Simulation summary

GGA-PBEsol predicts that Mo2SbS2 in P21/m has a net spin moment of 0.00 μ_B/atom.

r²SCAN gives rhombohedral CaTiSe2 in R-3m a net spin moment of 0.00 μ_B/atom.

r²SCAN+rVV10 gives hexagonal Ca3Bi2Sb in P6_3/mcm a net spin moment of 0.00 μ_B/atom.

r²SCAN+U+rVV10 predicts that Cu2VO3(AsO4) in Cc has a net spin moment of 0.00 μ_B/atom.